Cs2Cu2F7 (#12) / r2SCAN meta-GGA / shortest Cu–F bond length 1.80 Å / shortest Cs–F bond length 3.05 Å
Cu2Br3F (#12) / r2SCAN+U+rVV10 / shortest Cu–F bond length 2.04 Å / shortest Cu–Br bond length 2.39 Å
La5IrSb2 (#62) / r2SCAN+rVV10 / shortest La–Ir bond length 2.89 Å / shortest La–Sb bond length 3.29 Å
ScZrCu10 (Pmmm) / r2SCAN meta-GGA / Cu–Cu nearest-neighbor distance 2.39 Å / shortest Sc–Cu bond length 2.78 Å / shortest Zr–Cu bond length 2.79 Å
GdPd2Ge (#62) / r2SCAN meta-GGA / shortest Pd–Ge bond length 2.52 Å / shortest Gd–Ge bond length 3.03 Å
V5WAl2 (#55) / r2SCAN meta-GGA / shortest V–Al bond length 2.57 Å / V–V nearest-neighbor distance 2.59 Å / shortest V–W bond length 2.61 Å
LaMnNiC2 (#119) / r2SCAN meta-GGA / shortest Mn–C bond length 1.95 Å / shortest Ni–C bond length 1.95 Å / shortest La–C bond length 2.96 Å
Cs2BaCeSe4 (#10) / r2SCAN+rVV10 / shortest Ce–Se bond length 2.83 Å / shortest Ba–Se bond length 3.22 Å / shortest Cs–Se bond length 3.52 Å
LiVF3 (#161) / r2SCAN+U / shortest Li–F bond length 1.90 Å / shortest V–F bond length 2.08 Å
NaMn2Te4 (#166) / r2SCAN+rVV10 / shortest Mn–Te bond length 2.77 Å / shortest Na–Te bond length 3.18 Å
Rb3Mn2InCl9 (P-3m1) / r2SCAN+U+rVV10 / shortest Mn–Cl bond length 2.50 Å / shortest In–Cl bond length 2.68 Å / shortest Rb–Cl bond length 3.61 Å
Nb5Sn2Ge (#140) / r2SCAN meta-GGA / Ge–Ge nearest-neighbor distance 2.59 Å / Nb–Nb nearest-neighbor distance 2.59 Å / shortest Nb–Ge bond length 2.75 Å / shortest Nb–Sn bond length 2.82 Å
La3OsCl3 (P21/m) / r2SCAN+rVV10 / shortest La–Os bond length 2.57 Å / shortest La–Cl bond length 2.92 Å
W2RhPt2 (#12) / r2SCAN meta-GGA / Pt–Pt nearest-neighbor distance 2.73 Å / Rh–Rh nearest-neighbor distance 2.73 Å / W–W nearest-neighbor distance 2.73 Å
Ba6Sr8Ni (#148) / r2SCAN meta-GGA / shortest Sr–Ni bond length 2.99 Å / Sr–Sr nearest-neighbor distance 4.23 Å / shortest Ba–Sr bond length 4.36 Å
La2CoPtO6 (#148) / r2SCAN+U / shortest Pt–O bond length 2.02 Å / shortest Co–O bond length 2.06 Å / shortest La–O bond length 2.38 Å
Ag3RhF6 (#69) / r2SCAN meta-GGA / shortest Rh–F bond length 1.97 Å / shortest Ag–F bond length 2.20 Å
Ba2MgPd4Ge3 (#115) / r2SCAN meta-GGA / shortest Pd–Ge bond length 2.56 Å / shortest Mg–Pd bond length 2.65 Å / shortest Ba–Pd bond length 3.42 Å
Pd2AgZn3 (#123) / r2SCAN meta-GGA / shortest Pd–Zn bond length 2.63 Å / shortest Ag–Zn bond length 2.76 Å
Co3Se4 (C2/m) / r2SCAN meta-GGA / shortest Co–Se bond length 2.36 Å
La3Ga2Si3 (#63) / r2SCAN meta-GGA / Si–Si nearest-neighbor distance 2.32 Å / shortest Ga–Si bond length 2.47 Å / shortest La–Si bond length 3.05 Å / shortest La–Ga bond length 3.14 Å
Mn2O3 (R-3) / r2SCAN+U / shortest Mn–O bond length 1.90 Å
Y6GaS4 (#63) / r2SCAN meta-GGA / shortest Y–S bond length 2.71 Å / shortest Y–Ga bond length 2.95 Å
CsBa2Br5 (#14) / r2SCAN+rVV10 / shortest Ba–Br bond length 3.19 Å / shortest Cs–Br bond length 3.54 Å
Hg2CrF2 (#127) / r2SCAN+rVV10 / shortest Cr–F bond length 1.96 Å / Hg–Hg nearest-neighbor distance 2.85 Å
Cs3Ho2TmSe6 (#12) / r2SCAN+rVV10 / shortest Tm–Se bond length 2.84 Å / shortest Ho–Se bond length 2.86 Å / shortest Cs–Se bond length 3.55 Å
rocksalt TmS / r2SCAN meta-GGA / shortest Tm–S bond length 2.70 Å
PaFeAsN (#129) / r2SCAN meta-GGA / shortest Pa–N bond length 2.28 Å / shortest Fe–As bond length 2.49 Å
Sr2MnHfSe5 (#36) / r2SCAN+rVV10 / shortest Mn–Se bond length 2.44 Å / shortest Hf–Se bond length 2.62 Å / shortest Sr–Se bond length 3.04 Å
YCuSnS3 (#11) / r2SCAN meta-GGA / shortest Cu–S bond length 2.33 Å / shortest Sn–S bond length 2.68 Å / shortest Y–S bond length 2.74 Å
double perovskite Ba2TbOsO6 / r2SCAN meta-GGA / shortest Os–O bond length 1.96 Å / shortest Tb–O bond length 2.23 Å / shortest Ba–O bond length 2.97 Å
AgAu5Zn (#123) / r2SCAN meta-GGA / shortest Au–Zn bond length 2.62 Å / shortest Ag–Au bond length 2.88 Å